Computed values

DFT (r2SCAN) predicts that CaNi3PtB (space group P6/mmm) has an E_f of -0.46 eV/atom.
r2SCAN+U predicts that Ca₂TiTaO₆ (space group P2₁/m, No. 11) has a titanium electric field gradient (V_zz) of 4.22 ×10²¹ V/m², an EFG asymmetry (Ti) of 0.49, an abs(C_Q) for Ti of 25.2 MHz, a highest-frequency Ti NQR line of 5.26 MHz, a tantalum electric field gradient (V_zz) of 18.8 ×10²¹ V/m² and an EFG asymmetry (Ta) of 0.15.
DFT (r2SCAN) predicts that Rb₂Si₄O₉ (space group P6₃/m, No. 176) has a rubidium electric field gradient (V_zz) of 6.99 ×10²¹ V/m², an EFG asymmetry (Rb) of 0.00, an abs(C_Q) for Rb of 22.6 MHz and a highest-frequency Rb NQR line of 11.3 MHz.
r2SCAN+rVV10 gives SO₂ (space group Aea2, No. 41) a single-crystal elastic constant C44 of 2.6 GPa, a single-crystal elastic constant C55 of 6.0 GPa and a single-crystal elastic constant C66 of 15.3 GPa.